Calculated properties

crystal; method; surface energy [J/m²]; clearing potential [eV]; distance to a phase boundary [eV]
As in −3% strained Si(001) in the presence of Sb (Δμ = −0.28 eV); VASP (PBE); 0.649; -0.811; 0.53